crystal	space group	method	static dielectric constant κ
AgZnF<sub>5</sub>	P-1	r²SCAN	10
La<sub>3</sub>SbO<sub>7</sub>	Cmcm	r²SCAN	30
La<sub>4</sub>Cu<sub>6</sub>MgS<sub>10</sub>	P-1	r²SCAN	18
MnN<sub>2</sub>S<sub>2</sub>	P-1	r²SCAN+rVV10 and PBEsol+U	13
La<sub>2</sub>MnTiS<sub>6</sub>	P2<sub>1</sub>/c	r²SCAN and HSE06	49
MgTiNi<sub>2</sub>Sb<sub>2</sub>	I-42d	r²SCAN	26
ordered Ga<sub>0.25</sub>Al<sub>0.75</sub>P	P-43m	r²SCAN	10
Zn<sub>2</sub>CoO<sub>4</sub>	P4<sub>1</sub>22	r²SCAN+U and HSE06	12
AgCoRhF<sub>6</sub>	P312	r²SCAN+U and HSE06	5
Ag2VO2(AsO4)	P-1	r²SCAN	17
BaPbSi<sub>2</sub>O<sub>6</sub>	Cmcm	r²SCAN	10
SrAgZnF6	C2/c	r²SCAN and HSE06	9
TiAs2O7	C2/c	r²SCAN	17
TaTeO5	P1	r²SCAN	31
La<sub>4</sub>O<sub>4</sub>S<sub>3</sub>	Amm2	r²SCAN	18
SrAl<sub>2</sub>(P<sub>2</sub>O<sub>7</sub>)<sub>2</sub>	P-1	r²SCAN	9
Ba<sub>2</sub>CaGa<sub>2</sub>P<sub>4</sub>	C2/m	r²SCAN and r²SCAN+rVV10	19
BaMgPF	P4/nmm	r²SCAN	13
Mg<sub>2</sub>MnF<sub>6</sub>	P-31m	r²SCAN+U and HSE06	6
AgMoF<sub>6</sub>	P-1	r²SCAN+U and HSE06	6
KYO<sub>2</sub>	R-3m	r²SCAN	13
ordered Mg<sub>0.5</sub>Hg<sub>0.5</sub>Te	P-4m2	r²SCAN and r²SCAN+rVV10	13
Sr<sub>3</sub>AlSbO<sub>7</sub>	I4mm	r²SCAN	16
Na4B2O5	C2/c	r²SCAN	6